First-principles data

- formation of CH₂CH₂OH* and H* from CH₃CH₂OH* on the Mo(110) slab with Cp preadsorbed at a surface density of 2.3 nm⁻², lateral cell area: 1.75 nm²: optB88-vdW//rev-vdW-DF2 (remark: the same calculation in rev-vdW-DF2 missed its lab check on clean surfaces' barriers) activation barrier from the adsorbed reactant 0.90 eV, reverse activation barrier from the separately adsorbed products 1.13 eV
- reaction Ru(CH2CHCHCH2)(PhEt)* → Ru(cyclo[C(CHCH3)CHCHCHCHCH])(CH2CHCHCH2)* + H* on Ru(0001) precovered with 7.5 O per nm², 1.59 nm² cell, PhEt: ethylbenzene: RPBE//rev-vdW-DF2 (remark: an adsorbate's ring lies on the surface, and has nearly left its metal; an adsorbed state may be short-lived; the reactant is unbound in this method, so this means little) activation barrier from the adsorbed reactant 0.51 eV
- the reaction CNH2* → NH2* + C* on Al/Cu-terminated η2-CuAl(001) (axes b < c < a): rev-vdW-DF2 (remark: this method missed its lab check) activation barrier from the adsorbed reactant 0.79 eV
- the reaction Ni(Me-amd)2* → Ni(CH3NC(CH3)NCH2)(Me-amd)* + H* on Ni/Si-terminated NiSi(111) precovered with 7.8 Ni per nm², 1.54 nm² cell, Me-amd: N,N'-dimethylacetamidinate: r²SCAN+rVV10//rev-vdW-DF2 (remark: the same calculation in rev-vdW-DF2 missed its lab check on clean surfaces' barriers; the surface itself rearranges) activation barrier from the adsorbed reactant 0.56 eV, energy of the transition state relative to the gas-phase reactant -4.35 eV, energy of the transition state less that on the clean surface, both relative to the gas -0.50 eV
- cleavage of AlCl₂I* into AlCl₂* + I* on a D0₂₃ ZrAl₃(110) slab terminated by Al: rev-vdW-DF2 (remark: this method missed its lab check; the saddle is mainly another motion than the bond's breaking) activation barrier from the adsorbed reactant 0.03 eV, energy of the transition state relative to the gas-phase reactant -2.34 eV
- reaction Si₃H₈* → SiH₃SiH₂SiH₂* + H* on Si-terminated IrSi(011) (axes b < a < c) precovered with 7.6 Si per nm², lateral cell area: 1.57 nm²: RPBE//rev-vdW-DF2 (remark: the reactant is unbound in this method, so this means little) activation barrier from the adsorbed reactant 0.41 eV
- the reaction Al(N(CH3)2)3* → Al(N(CH3)2)2* + N(CH3)2* on Al-terminated RuAl(100) precovered with 1.9 acac per nm², 1.61 nm² cell, acac: acetylacetonate: RPBE//rev-vdW-DF2 (remark: the barrier may be far too high, as the path may not begin at the reactant's lowest pose; the layer rearranges into a higher form than its reference, and a lower one may exist; the reactant is unbound in this method, so this means little) activation barrier from the adsorbed reactant 0.52 eV
- elementary step Si₃H₈* → SiH₃SiH₂SiH₂* + H* on the Si termination of NbSi₂(10-12) at 16.3 nm⁻² F precoverage, lateral cell area: 1.53 nm²: rev-vdW-DF2 (remark: this method missed its lab check on clean surfaces' barriers; the surface itself rearranges; the layer rearranges into a lower form than its reference; it may split as it lands; the layer has a lower arrangement that the search missed; the barrier may be far too high, as the path may not begin at the reactant's lowest pose; counts from the reactant's rearranged layer; the top may be too high, as its layer is in a higher form than the reactant's; may include a further rebuilding of the surface) activation barrier from the adsorbed reactant 2.17 eV
- the reaction Al(EtCp)I2* → Al(EtCp)I* + I* on Al-terminated Ni2Al3(10-11): RPBE//rev-vdW-DF2 (remark: an adsorbate's ring lies on the surface, and has nearly left its metal) activation barrier from the adsorbed reactant 0.03 eV
- iodine loss from adsorbed MoO₂I (MoO₂I* → MoO₂* + I*) on the Mo/Si-terminated (110) slab of tetragonal MoSi₂: rev-vdW-DF2 (remark: this method missed its lab check; the saddle has no imaginary mode on a rigid slab) activation barrier from the adsorbed reactant 0.47 eV
- *Al(N(CH₃)₂)3Cl → *Al(N(CH₃)₂)2Cl + *N(CH₃)₂ on NiAl(100) (Al-terminated): r²SCAN+rVV10//rev-vdW-DF2 (remark: the same calculation in rev-vdW-DF2 missed its lab check) activation barrier from the adsorbed reactant 0.74 eV
- reaction Ta(CH3OH)N* → TaN* + CH3OH* on N-terminated ε-TaN(10-11): rev-vdW-DF2 (remark: this method missed its lab check) activation barrier from the adsorbed reactant 0.98 eV
- RhCl(CO)₂* scission to Rh(CO)₂* + Cl* on Si-terminated RhSi (011) (MnP structure type, axis convention b < a < c) precovered by 7.6 I nm⁻², lateral cell area: 1.58 nm²: RPBE//rev-vdW-DF2 (remark: the saddle is mainly another motion than the bond's breaking) activation barrier from the adsorbed reactant 1.49 eV
- Si₂H₆* → SiH₃SiH₂* + H* on tetragonal WSi₂(112), Si-terminated, 4.8 CH₃ nm⁻² precoverage, lateral cell area: 1.24 nm²: optB88-vdW//rev-vdW-DF2 (remark: the same calculation in rev-vdW-DF2 missed its lab check on clean surfaces' barriers) activation barrier from the adsorbed reactant 0.79 eV, energy of the transition state relative to the gas-phase reactant 0.44 eV, energy of the transition state less that on the clean surface, both relative to the gas 0.53 eV
- the reaction Rh(Me-amd)(CO)2* → Rh(CH3NC(CH3)NCH2)(CO)2* + H* on Rh(111) precovered with 10.2 H per nm², 1.57 nm² cell, Me-amd: N,N'-dimethylacetamidinate: rev-vdW-DF2 (remark: this method missed its lab check on clean surfaces' barriers; a ligand is bound by another atom than usual) activation barrier from the adsorbed reactant 0.75 eV
- the reaction SiCl4* → SiCl3* + Cl* on Si-terminated Mo3Si(110) precovered with 4.4 Cl per nm², 1.35 nm² cell: r²SCAN+rVV10//rev-vdW-DF2 (remark: the same calculation in rev-vdW-DF2 missed its lab check on clean surfaces' barriers; DFT didn't follow the whole path) activation barrier from the adsorbed reactant 0.31 eV, reverse activation barrier from the separately adsorbed products 1.55 eV